Crystal  Symmetry  Case  Method  Remark  Conduction-band effective mass [m_0]
LuBiC$_{3}$N$_{6}$  R3  (0001) plane strained biaxially by +2%  HLE16  -  1.30
WMo$_{3}$Se$_{8}$  P$\bar{6}$m2  (0001) plane strained biaxially by -3%  HSE06+D3  -  0.43
Na$_{2}$LaInSe$_{4}$  P2/m  -  r2SCAN  -  0.17
Cd$_{2}$GeSe$_{4}$  P1  -  r2SCAN  -  0.18
KAg3HfTe4  P-43m  -  AM05  -  0.34
C$_{2}$I$_{4}$O$_{2}$Pt$_{2}$  C2/c  -  rVV10  doubtful  1.39
KH$_{2}$PO$_{3}$Se  Cm  sheared by +1.2% between the [100] and [010] axes  mBJ  -  0.87
BiAsSe$_{3}$  P2$_{1}$/m  -  PBEsol+D3(BJ)  -  0.15
CsRbLi$_{2}$Br$_{4}$  Imm2  -  r²SCAN+D3(BJ)  -  0.39
Mg$_{4}$Zn$_{3}$CdSe$_{8}$  C2  -  r2SCAN  -  0.18
Cs$_{2}$Na$_{2}$Mg$_{4}$Sb$_{3}$As  I4mm  -  r2SCAN  -  0.19
C$_{16}$H$_{6}$S$_{6}$  C2/c  at 3 GPa  HSE06+D3(BJ)  -  2.11
CsPo  Pbam  +3% biaxial strain in the (001) plane, other dimensions held  PBEsol  -  0.62
CO2  Pbcn  at 1 GPa  LDA  -  1.12
zinc metasilicate ilmenite  -  under uniaxial strain of +2.4% in the [0001] direction  HSE06  -  0.36
HgMgSeTe  Pmn2$_{1}$  -  PBEsol  -  0.07
Na2GaH5  P4/mmm  -  HSE06  -  0.38
cadmium cyanamide (CdCN$_{2}$)  R$\bar{3}$m  (0001) plane strained biaxially by -0.8%  PBEsol  -  0.70
SrZnYTaO$_{6}$  F$\bar{4}$3m  -  SCAN+rVV10  -  0.75
LiAuH$_{2}$  R$\bar{3}$m  -  r2SCAN  -  0.11
YTaN$_{2}$O  Pmc2$_{1}$  at 20 GPa  SOGGA  -  0.36
Ag$_{4}$Cd$_{2}$SnGeS$_{8}$  Pm  at 1.5 GPa  BEEF-vdW  -  0.13
double perovskite BYNO  -  (001) plane strained biaxially by +0.8%  PBEsol  doubtful  0.66
KNaLiAg$_{3}$P$_{2}$  R3m  -  LDA  doubtful  0.30
SnPbMg2Se2Te2  P3m1  -3% biaxial strain in the (0001) plane  LDA  doubtful  0.33
cubic perovskite barium zirconate  -  -  HISS  -  0.49
tetragonal perovskite potassium niobate  -  sheared by +3.6% between the [110] and [001] axes  vdW-DF2  doubtful: the cells may differ in a second way, such as a distortion that only some of them made, so their differences needn't come from the stated change  0.60
HgGaSbS  R3m  -  HSE06  doubtful: the gap is so narrow that the bands may be inverted  0.05
MgZn$_{4}$Se$_{4}$Te  R3m  -  PBEsol  doubtful: the gap is so narrow that the bands may be inverted  0.09
CdI$_{3}$  C2  (100) plane strained biaxially by +0.8%  mBEEF  doubtful  1.60
Cd$_{5}$PbS$_{3}$Se$_{3}$  P3m1  using the Cd$_{5}$HgS$_{3}$Se$_{3}$ cell parameters  PBEsol+D3(BJ)  -  0.20
CsK$_{2}$InBr$_{4}$  I4/mmm  at 2 GPa  r²SCAN-L  -  0.47